First-principles data

Q: What does r2SCAN+rVV10 give for C₁₀H₂₀MgO₁₂ (P1̄, No. 2)?
A: The average Mg Bader charge is 1.78 e, the average H Bader charge is 0.42 e, the average C Bader charge is 0.52 e and the average O Bader charge is -1.28 e.

Q: What does DFT-r2SCAN give for Au₂Zn₂Sb (I4/mmm, No. 139)?
A: The average Au Bader charge is -0.69 e, the average Zn Bader charge is 0.50 e and the average Sb Bader charge is 0.39 e.